Calculated properties

With GGA-PBEsol, we obtain for cubic ordered NaBr0.75Cl0.25 in Pm-3m, No. 221 (pressure: 1 GPa) (remark: without LO-TO splitting) a highest Γ-point phonon frequency of 181 1/cm.